Compound; Space group; System; Method; Remark; Result
TaCo2Al5; I4/mmm; -; EAM (force field); doubtful: it relaxed to a cell whose proportions differ from the given one's by over 8%; "elastic tensor component C44 56.76 GPa; Hill-averaged Poisson ratio 0.388; longitudinal wave velocity of the polycrystalline aggregate 5.212 km/s; aggregate shear-wave velocity VS 2.229 km/s; Debye temperature from elastic wave velocities 303.3 K"
C10H10Cl4N2Pt; C2/m; at 1.5 GPa; rVV10; doubtful; mh* (harmonic average over directions) 4.058 mₑ
MoAs2; Cmc21; +2% biaxial strain in the (001) plane; PET-OMat-S (machine-learned potential); -; "total energy per atom referenced to zero strain 10.74 meV/atom; mean biaxial stress (tension positive) 4.863 GPa"
titanium monosilicide; Cmmm, no. 65; -; SG4; without LO-TO splitting; highest phonon wavenumber at q = 0 (without LO–TO splitting) 368 cm-1